Computed values

Within r2SCAN, Ag<sub>5</sub>O(SO<sub>4</sub>)<sub>2</sub> (I4mm, tetragonal) is found to have a max. atomic moment of 0.39 μ_B, a μ<sub>0M</sub> of 0.05 T, a Fermi-level spin polarization magnitude of 100 % and an energy change from FM to the most stable non-FM ordering of 6 meV per magnetic atom.
lutetium iron phosphide (LuFe<sub>2</sub>P<sub>2</sub>) (I4/mmm, tetragonal) was studied in r2SCAN, where its enthalpy of formation equals -0.86 eV/atom.
Within r2SCAN, barium lead manganese oxide (BaPbMn<sub>2</sub>O<sub>6</sub>) (P6<sub>3</sub>/mmc, hexagonal) is found to have an enthalpy of formation of -2.16 eV/atom.
copper cobalt fluoride (CuCoF<sub>6</sub>) (C2/c, monoclinic) was studied in r2SCAN+U, where its max. atomic moment equals 3.07 μ_B and its μ<sub>0M</sub> equals 0.26 T.
lithium silver fluoride (LiAgF<sub>4</sub>) (P2<sub>1</sub>/c, monoclinic) was studied in HSE06, where its calculated band gap equals 3.20 eV.
LuBrF2 (Cmcm) was studied in HSE06+D3, where its calculated band gap equals 5.59 eV.
Within r2SCAN, strontium cobalt oxide (Sr<sub>3</sub>Co<sub>2</sub>O<sub>6</sub>) (Immm, orthorhombic) is found to have an enthalpy of formation of -2.26 eV/atom.
GdHg2Cd (Fm-3m) was studied in r2SCAN, where its total magnetic moment per atom equals 0.00 Bohr magnetons per atom.
titanium dioxide (TiO<sub>2</sub>) (Cmce, orthorhombic) was studied in r2SCANh, where its calculated minimum direct band gap equals 4.37 eV, its mass per unit volume equals 3.24 g/cm^3 and its E<sub>compound</sub> − E<sub>competing</sub> phases equals 45 meV atom⁻¹. Experimentally, TiO2 (anatase, I41/amd) has a smallest direct gap of 3.5 eV. Experimentally, TiO2 (rutile, P42/mnm) has a density of 4.3 g/cm³ (specific gravity).
LiGaSiO<sub>4</sub> (I-4, tetragonal) was studied in PBE, where its total magnetic moment per atom equals 0.00 Bohr magnetons per atom.
titanium oxide (Ti<sub>3</sub>O) (Immm, orthorhombic) was studied in PBEsol, where its mass per unit volume equals 5.00 g/cm^3 and its D(E<sub>F</sub>) equals 0.79 per eV per atom.
Within r2SCAN, Na3Bi (Fm-3m) is found to have a mass per unit volume of 4.20 g/cm^3, an E<sub>compound</sub> − E<sub>competing</sub> phases of 18 meV atom⁻¹ and a cohesion energy of 1.87 eV/atom. As measured, Na3Bi (P63/mmc) has a density of 3.7 g/cm³ (X-ray density).
Within r2SCAN, CuMnF4 (I4/mcm) is found to have a mass per unit volume of 4.82 g/cm^3, an E<sub>compound</sub> − E<sub>competing</sub> phases of 11 meV atom⁻¹ and a cohesion energy of 4.14 eV/atom.
lanthanum manganese technetium oxide (La<sub>2</sub>MnTcO<sub>6</sub>) (P2<sub>1</sub>/c, monoclinic) was studied in r2SCAN+U, where its cell volume per atom equals 13.0 Å^3/atom.
CrVO3(OH) (Pm) was studied in r2SCAN+U, where its max. atomic moment equals 2.41 μ_B, its μ<sub>0M</sub> equals 0.75 T and its energy change from FM to the most stable non-FM ordering equals 17 meV per magnetic atom.
Within r2SCAN+rVV10, cesium zinc selenide (Cs<sub>2</sub>Zn<sub>3</sub>Se<sub>4</sub>) (Ibam, orthorhombic) is found to have a mass per unit volume of 5.12 g/cm^3, an E<sub>compound</sub> − E<sub>competing</sub> phases of -42 meV atom⁻¹ and a cohesion energy of 3.04 eV/atom.